Q: What does DFT (r2SCAN) give for monoclinic Cu10Sn5Te13I2 (space group Cm, no. 8) (intermediate pair)?
A: The binding energy E_b of the defect pair (negative for attraction) is -0.644 eV.

Q: What does hybrid DFT (HSE06) give for orthorhombic Y4Co3Ga (space group Pmm2, no. 25)?
A: The magnetic moment is 0.3 Bohr magnetons per atom.

Q: What does hybrid DFT (HSE06) give for the (0 1 0) surface of monoclinic La6P5S (space group C2/m, no. 12) (film 18.9 angstroms in thickness) (remark: doubtful: it includes the strain energy of another functional's geometry)?
A: The γ_surf is 1.4 J m-2.

Task: estimate the hybrid DFT (HSE06) result for the (11-20) surface of CaMg6Y2 (space group P6/mmm) (13.5 Å film) (remark: doubtful: it includes the strain energy of another functional's geometry).
Answer: γ_surf 0.9 J m-2